Simulation summary

Calculations on the reaction Mo(CO)6 → Mo(CO)5* + CO on amorphous SiO₂ slab bearing 4.1 surface Si-CH₃ groups per nm² (1.45 nm² supercell) with HSE06-D3(BJ)//r2SCAN+rVV10 (remark: not checked against measurements; may include the release of crowding strain; one patch of a glass that a learned potential made; the slab may have a lower form) yield a reaction energy to the adsorbed products, relative to the separated reactants of 0.36 eV, a reaction energy from the separated reactants to the separated products of 0.58 eV and an E_des of the gaseous product of 0.22 eV.

With r2SCAN+rVV10//rev-vdW-DF2, we obtain for breakdown of RuO(C₆H₆) already adsorbed on ruthenium (101̄1) into RuO* and C₆H₆* (remark: this method puts whole depositions too far uphill) a ΔE_rxn (species adsorbed separately) of -0.44 eV.

With r2SCAN+rVV10//rev-vdW-DF2, we obtain for the reaction Si2Cl6* → SiCl2SiCl3* + Cl* on Si-terminated C49-TiSi2(021) (axes a < c < b) (remark: not checked against measurements) a ΔE_rxn (species adsorbed separately) of -1.30 eV.

Calculations on the dissociation of Al(CH₃CH(CH₂)CH₃)2Cl* into Al(CH₃CH(CH₂)CH₃)2* and Cl* on Al-terminated γ-TiAl(110) with r2SCAN+rVV10//rev-vdW-DF2 (remark: this method puts whole depositions too far uphill; the slab's lower magnetic state isn't used) yield a ΔE_rxn (species adsorbed separately) of 0.20 eV.

Calculations on the etch step *Ga + *OH + HI(g) → *Ga-I + H2O(g) (HI turning OH into H2O) on GaN(0001) with 75% of the surface Ga atoms terminated by OH and 25% by H₂O (1.05 nm² surface cell) with HSE06-D3(BJ)//r2SCAN+rVV10 (remark: not checked against measurements; the polar slab has an unscreened field; the surface is metastable, as it has a lower form) yield a reaction energy from the separated reactants to the separated products of -0.88 eV.

With HSE06-D3(BJ)//r2SCAN+rVV10, we obtain for the reaction CoCp(CO)2 → Co(C5H5)(CO)* + CO (CoCp(CO)2 = dicarbonyl(cyclopentadienyl)cobalt) on amorphous Si3N4 with 4.3 NH2 and 4.3 NH per nm² (1.16 nm² cell) (remark: not checked against measurements; its edge-sharing tetrahedra may be unusually reactive; one patch of a glass that a learned potential made; the slab has a lower form) a reaction energy to the adsorbed products, relative to the separated reactants of 0.32 eV, a reaction energy from the separated reactants to the separated products of 0.54 eV and an E_des of the gaseous product of 0.22 eV.

Calculations on COOH(ads) → CO₂(ads) + H(ads) on Si-terminated CoSi₂(111) with RPBE//rev-vdW-DF2 (remark: not checked against measurements) yield a ΔE_rxn (species adsorbed separately) of -0.25 eV.

With ωB97M-V//r2SCAN+rVV10, we obtain for the etch step *OH + *OH → *O + H2O(g) (H2O forming from OH and a neighbouring OH; once the site has reacted with 2 HCl) on bare amorphous HfO2 (1.19 nm² cell) (remark: not checked against measurements; one patch of a glass that a learned potential made; the initial surface may have a lower form) a net reaction energy after product desorption of 2.21 eV and a reaction energy with the products still adsorbed of 0.92 eV.